At the PBEsol on r2SCAN+rVV10 geometries level, a free-standing (110) film of 6 cation layers cut from α-PbO2-type (Pbcn) TiO2 (indexed on a 4.5 × 5.5 × 4.9 Å cell, bare) (remark: not checked against measurements; these methods wrongly put other TiO2 phases below rutile) shows an energy relative to bulk rutile (P42/mnm) of 165.4 meV per cation and a bulk energy difference ΔE (parent crystal minus P42/mnm rutile) of -23.0 meV per cation.